First-principles data

When GaScO3 (R32, no. 155) is calculated with PBEsol (remark: doubtful), the hole eff. mass (directional harmonic avg.) is 1.377 m0.